Computed values

| Compound | Case | Theory | Remark | Net s spin on the atom (in its PAW sphere) [electrons] | Net p spin on the atom (in its PAW sphere) [electrons] | Net d spin on the atom (in its PAW sphere) [electrons] |
|---|---|---|---|---|---|---|
| melt-quenched amorphous InGaZnO₄ (quench rate 270 K/ps) | Zn atom (neighbours O at 1.87, 1.87, 2.07 and 2.08 Å; H at 1.85 Å; nearest metal Zn at 2.81 Å; 1.85 Å from the defect) at interstitial H (charge 0; as H on metal; nearest metals Zn at 1.7 Å, Zn at 1.9 Å, In at 2.7 Å, Ga at 2.9 Å and Ga at 3.1 Å) | DFT (r2SCAN) | a learned potential made the glass; the structure isn't a minimum in HSE06; this form is never the stable one in HSE06 | -0.011 | -0.008 | 0.097 |